Simulation summary

Formula & Space group & Case & Method & Result \\
\hline
Ni4Pd3Cu & P4mm & (001) surface & DFT (r2SCAN) & surface formation energy 1.67 J m⁻² \\
Ni$_{2}$AlZr$_{2}$N$_{5}$ & R3m, No. 160 & - & DFT (r2SCAN) & mean atomic volume 11.6 Å³ per atom \\
MgCr$_{2}$ZrTe$_{5}$ & Cm, No. 8 & - & r2SCAN+rVV10 & formation energy from the elements -0.73 eV per atom \\
AgHg$_{2}$InTe$_{4}$ & I-42m, No. 121 & - & r2SCAN+rVV10 & computed energy band gap 0.00 eV \\
Rb$_{3}$K$_{4}$Mg$_{8}$Ga$_{8}$(NO)F$_{48}$·H$_{2}$O & P1, No. 1 & (1-11)-oriented surface & DFT (r2SCAN) & surface formation energy 0.52 J m⁻² \\
CaMnZnP$_{2}$ & P2$_{1}$/m, No. 11 & - & DFT (r2SCAN) & magnetic moment per atom 0.00 Bohr magnetons per atom \\
W$_{4}$Mo & I4/m, No. 87 & - & DFT (r2SCAN) & G-modulus 153 GPa; elastic modulus 395 GPa \\
ZrNH & P-62m, No. 189 & - & DFT (r2SCAN) & ρ 6.48 g cm⁻³; E$_{compound}$ − E$_{competing}$ phases -60 meV/atom; crystal binding energy relative to isolated atoms 5.63 eV per atom \\